Simulation summary

We ran PET-OMat-S (machine-learned potential) on CrMoB8 in C2/m, no. 12 and found that its ΔE_f is -0.18 eV/atom.
We ran DFT (PBE) on delta-hafnium nitride (remark: doubtful) and found that its ΔE_f is -1.68 eV/atom. Experimentally, it has a formation enthalpy of -88.24 kcal/mol, or -1.913 eV/atom (cubic).
We ran r2SCAN meta-GGA on PbMo6Se4S4 in P-1, no. 2 (remark: doubtful: it includes the strain energy of another functional's geometry) and found that its ΔE_f is -0.72 eV/atom.
When Ga2ThC in R-3m, no. 166 is calculated with DFT (PBEsol), the ΔE_f is 0.13 eV/atom.
We ran DFT (PBEsol) on HgSrBaSb2 in P3m1, no. 156 and found that its ΔE_f is -0.77 eV/atom.
We ran PET-OMAD-S (machine-learned potential) on TiSc3N4 in Pm-3m, no. 221 and found that its ΔE_f is -2.05 eV/atom.
When Nb2CN in Amm2, no. 38 is calculated with DFT (PBE) (remark: doubtful: it includes the strain energy of another functional's geometry), the ΔE_f is -0.81 eV/atom.
When rock-salt lanthanum monoselenide in Fm-3m, no. 225 is calculated with PET-MAD-S 1.6 (machine-learned potential), the ΔE_f is -2.26 eV/atom. Experiment gives it a formation enthalpy of -398.5 kJ/mol, or -2.065 eV/atom (298.15 K, derived from measured atomisation enthalpy, Knudsen effusion mass spectrometry).
We ran PBE+U on MnLi2C2O6 in P21/c, no. 14 and found that its ΔE_f is -2.11 eV/atom.
We ran DFT (PBE) on TiNbH4 in R-3m (remark: doubtful: it includes the strain energy of another functional's geometry) and found that its ΔE_f is -0.37 eV/atom.
We ran DFT-LDA on 4H-silicon carbide in P63mc, no. 186 and found that its ΔE_f is -0.28 eV/atom. Experiment gives it a formation enthalpy of -66.6 kJ/mol, or -0.345 eV/atom (4H).
We ran DFT (PBE) on germanium telluride (GeTe) in F-43m, no. 216 and found that its ΔE_f is 0.16 eV/atom. In the lab, GeTe (R3m) shows a formation enthalpy of -33.5 kJ/mol.
We ran PET-OMAD-S (machine-learned potential) on HfSiC2 in R3m, no. 160 and found that its ΔE_f is 0.00 eV/atom.
When AlGa4In3P8 in Pm, no. 6 is calculated with PBE+D3 (remark: doubtful: it includes the strain energy of another functional's geometry), the ΔE_f is -0.40 eV/atom.
We ran DFT (PBE) on TiSiCSn in R3m, no. 160 (remark: doubtful: it includes the strain energy of another functional's geometry) and found that its ΔE_f is 0.28 eV/atom.
We ran PBE+D3(BJ) on Al3Ga3As2PSb3 in P31m, no. 157 (P31m-ordered, unlike-pair fraction 33%) (remark: doubtful: it includes the strain energy of another functional's geometry) and found that its ΔE_f is -0.20 eV/atom.
We ran SevenNet-l3i5 (machine-learned potential) on AlCu2Co in Cmmm, no. 65 and found that its ΔE_f is -0.09 eV/atom.
When GeSi5C5Sn in Cm is calculated with DFT (PBE) (remark: doubtful: it includes the strain energy of another functional's geometry), the ΔE_f is 0.30 eV/atom.
When LaLuAl2O6 in I-42m is calculated with DFT (PBEsol), the ΔE_f is -3.38 eV/atom.
When ZrHfCaBaO6 in Pmmm, no. 47 is calculated with MACE-MPA-0 (machine-learned potential), the ΔE_f is -3.38 eV/atom.
We ran DFT (PBEsol) on Ti2ZrHfO8 in C222, no. 21 (remark: doubtful: it includes the strain energy of another functional's geometry) and found that its ΔE_f is -3.28 eV/atom.
We ran PET-OMAD-S (machine-learned potential) on Cs2GeBrI5 in I4mm, no. 107 and found that its ΔE_f is -1.01 eV/atom.
When NbTa2TiO8 in Immm, no. 71 is calculated with r2SCAN meta-GGA (remark: doubtful: it includes the strain energy of another functional's geometry), the ΔE_f is -2.97 eV/atom.
We ran DFT (PBE) on Al2GaP3 in P-3m1, no. 164 and found that its ΔE_f is -0.23 eV/atom.